First-principles data

* tetragonal barium lanthanum iridium germanide BaLaIr4Ge4 (space group P4/mmm): r²SCAN total magnetic moment per atom 0.0 μB per atom
* monoclinic intermetallic FeCo4Ga (space group C2/m): r²SCAN total magnetic moment per atom 1.7 μB per atom
* trigonal Bi3TeS2 (space group P-3m1): r2SCAN+D4 total magnetic moment per atom 0.0 μB per atom
* orthorhombic intermetallic Ta3Nb2Re (space group Cmmm): r²SCAN total magnetic moment per atom 0.0 μB per atom
* Ba2NiRh (space group R3m): r²SCAN (remark: the magnetic order is undecided) total magnetic moment per atom 0.2 μB per atom
* monoclinic intermetallic TiV6Mo3 (space group P21/m): r²SCAN total magnetic moment per atom 0.0 μB per atom
* triclinic rubidium lead ruthenium fluoride Rb24Pb7RuF48 (space group P-1): r²SCAN (remark: the magnetic order is undecided) total magnetic moment per atom 0.0 μB per atom
* CuPdAsSe2 (space group Cmc21): r²SCAN total magnetic moment per atom 0.0 μB per atom
* orthorhombic BaAu2GeSe4 (space group I222): r2SCAN+rVV10 total magnetic moment per atom 0.0 μB per atom
* monoclinic scandium sulfide Sc3S4 (space group C2/m): r²SCAN total magnetic moment per atom 0.0 μB per atom
* Cs2TeOF4 (space group Cmcm): r2SCAN+rVV10 total magnetic moment per atom 0.0 μB per atom
* trigonal thulium zinc aluminum germanide TmZnAlGe2 (space group P3m1): r²SCAN (remark: 4f moments left out) total magnetic moment per atom 0.0 μB per atom
* orthorhombic magnesium mercury sulfide Mg2HgS3 (space group Cmc21): r²SCAN total magnetic moment per atom 0.0 μB per atom
* rhombohedral In8Al24SbP31 (space group R3m): r2SCANh total magnetic moment per atom 0.0 μB per atom
* monoclinic magnesium iridium oxide MgIrO4 (space group P21/c): GGA-PBEsol total magnetic moment per atom 0.0 μB per atom
* cubic palladium boride Pd8B (space group Fm-3m): r²SCAN total magnetic moment per atom 0.0 μB per atom
* monoclinic intermetallic Mn5Ir2 (space group C2/m): r²SCAN (remark: the magnetic order is undecided) total magnetic moment per atom 0.0 μB per atom
* rhombohedral barium lanthanum lutetium oxide Ba8La15LuO32 (space group R-3m): HSE total magnetic moment per atom 0.0 μB per atom
* monoclinic intermetallic Hf3CuGa3 (space group C2/m): r²SCAN total magnetic moment per atom 0.0 μB per atom
* monoclinic intermetallic BaSr2Au8Sn3 (space group C2/m): r²SCAN total magnetic moment per atom 0.0 μB per atom
* cubic In8As7P (space group F-43m): HSE total magnetic moment per atom 0.0 μB per atom
* tetragonal intermetallic ThCu2Zn9 (space group I41/amd): r²SCAN total magnetic moment per atom 0.0 μB per atom
* cubic calcium yttrium oxide CaY2O4 (space group Fd-3m): r2SCAN+rVV10 total magnetic moment per atom 0.0 μB per atom
* NiCuAl (space group P3m1): r²SCAN total magnetic moment per atom 0.0 μB per atom
* wurtzite LiBr (space group P63mc): r²SCAN total magnetic moment per atom 0.0 μB per atom
* monoclinic Na15TlPt8H16F64 (space group C2): r²SCAN total magnetic moment per atom 0.0 μB per atom
* tetragonal magnesium cadmium sulfide MgCdS2 (space group P-4m2): r2SCAN+rVV10 total magnetic moment per atom 0.0 μB per atom
* Nb2Se (space group C2/m): GGA-PBEsol total magnetic moment per atom 0.0 μB per atom
* hexagonal scandium indium nitride Sc4InN3 (space group P63/mmc): r2SCAN+rVV10 total magnetic moment per atom 0.0 μB per atom
* tetragonal AgCuZnSnTe4 (space group I-4): r2SCANh total magnetic moment per atom 0.0 μB per atom
* monoclinic Sr6Ge2O (space group P21/c): r2SCAN+rVV10 total magnetic moment per atom 0.0 μB per atom
* Sr5Ti5O13 (space group P4/m): r²SCAN (remark: the magnetic order is undecided) total magnetic moment per atom 0.2 μB per atom